Calculated properties

Within r²SCAN+U, monoclinic bismuth nickel manganese oxide (C2/c) is found to have a density of 8.87 g/cm³ and an energy above competing phases of 15 meV/atom.
tetragonal Hf$_4$Se (I$\bar{4}$2d) was studied in DFT-r2SCAN, where its density equals 12.44 g/cm³, its energy above competing phases equals 87 meV/atom, its cohesive energy equals 6.07 eV/atom and its states at Fermi level equals 0.28 per eV per atom.
Within DFT-r2SCAN, Pd7ZnP2 (I4/mmm) is found to have a density of 9.72 g/cm³, an energy above competing phases of 28 meV/atom, a cohesive energy of 4.19 eV/atom and a states at Fermi level of 0.36 per eV per atom.
monoclinic O$_{13}$Ti$_8$ (C2/m) was studied in DFT-r2SCAN, where its density equals 4.32 g/cm³, its energy above competing phases equals 6 meV/atom, its cohesive energy equals 6.75 eV/atom and its states at Fermi level equals 0.26 per eV per atom.
As measured, DyOF (phase not stated) has a density of 8.18 g/cm³. rhombohedral dysprosium oxide fluoride (R$\bar{3}$m) was studied in r²SCANh, where its density equals 8.44 g/cm³ and its energy above competing phases equals -36 meV/atom.
Within r²SCAN+rVV10, Sc4SbS2 (C2/m) is found to have a density of 4.00 g/cm³, an energy above competing phases of 182 meV/atom, a cohesive energy of 5.13 eV/atom and a states at Fermi level of 0.53 per eV per atom.
triclinic Cl$_8$TlV$_2$ (P$\bar{1}$) was studied in DFT-r2SCAN, where its density equals 3.53 g/cm³, its energy above competing phases equals 25 meV/atom and its cohesive energy equals 3.44 eV/atom.
TmCoSi2 (Cmcm) was studied in DFT-r2SCAN, where its density equals 7.56 g/cm³, its energy above competing phases equals 6 meV/atom and its states at Fermi level equals 0.42 per eV per atom.
Within DFT-r2SCAN, monoclinic C$_6$Ta$_5$Zr (C2/m) is found to have a density of 12.99 g/cm³, an energy above competing phases of 1 meV/atom, a cohesive energy of 8.35 eV/atom and a states at Fermi level of 0.30 per eV per atom.
Within DFT-r2SCAN, orthorhombic O$_5$Sc$_2$Zr (Pnma) is found to have a density of 5.18 g/cm³, an energy above competing phases of 132 meV/atom and a cohesive energy of 7.18 eV/atom.
When Li2O2 (P63/mmc) is measured, the density is 2.31 g/cm³. Within DFT-r2SCAN, hexagonal Li2O2 (P63/mmc) is found to have a density of 2.39 g/cm³, an energy above competing phases of -34 meV/atom and a cohesive energy of 3.74 eV/atom.
Measurements on RbReO4 (I41/a) find a density of 4.99 g/cm³ (H0_4). RbReO4 (I41/a) was studied in DFT-r2SCAN, where its density equals 4.95 g/cm³, its energy above competing phases equals -184 meV/atom and its cohesive energy equals 5.33 eV/atom.
Within DFT-r2SCAN, CaZn11 (I41/amd) is found to have a density of 6.78 g/cm³, an energy above competing phases of 3 meV/atom, a cohesive energy of 1.72 eV/atom and a states at Fermi level of 0.17 per eV per atom.
half-Heusler NbRuSb (F-43m) was studied in r²SCAN+rVV10, where its density equals 9.04 g/cm³, its energy above competing phases equals -201 meV/atom and its cohesive energy equals 5.94 eV/atom.
Within DFT-r2SCAN, La2CoMnO6 (C2/m) is found to have a density of 6.94 g/cm³, an energy above competing phases of -22 meV/atom and a cohesive energy of 6.11 eV/atom.
As measured, DyAl2 (Fd-3m) has a density of 5.965 g/cm³ (X-ray density). Within DFT-r2SCAN, DyAl2 (Fd-3m) is found to have a density of 6.00 g/cm³, an energy above competing phases of -93 meV/atom and a states at Fermi level of 0.69 per eV per atom.